First-principles data

Q: What does GGA-PBEsol give for Ru-site Ir in L12 NbRu3 (Pm-3m) (1 in 24)?
A: The density of states within about 0.4 eV of the Fermi level is 1.063 states/eV per atom.

Task: estimate the HSE12s result for a 2D slab of orthorhombic Se5V (Cmcm) (1 layer).
Answer: largest spin moment on one atom 1.563 μB

Q: What does SG4 give for the (110) surface of Fr2KYBr6 (Fm-3m) (12.4 Å film)?
A: The electron affinity is 2.23 eV.

Q: What does PET-OMat-S (machine-learned potential) give for tetragonal CrHf2N3 (I4/mmm)?
A: The lowest optical phonon at the zone centre (negative if imaginary) is 106.8 cm⁻¹.